Computed values

1. alpha-Ti (P63/mmc), +1% biaxial strain in the (0001) plane: r2SCAN (remark: without LO-TO splitting) highest Γ-point phonon frequency 180 cm-1